Calculated properties

Compound	System	Theory	Remark	C_Q(⁷¹Ga) [MHz]
amorphous InGaZnO4 of low density (4.75 g/cm³)	Ga atom (bonded to 4 O; 3.26 Å from the defect) at an O vacancy holding one H (charge +1; as H on metal; the missing O was bonded to 1 Ga and 2 Zn; nearest metals Ga at 1.8 Å, Zn at 2.1 Å, Zn at 2.8 Å, In at 3.1 Å and Ga at 3.7 Å)	LAK on r2SCAN geometries	such values missed their lab check; a learned potential made the glass	20.7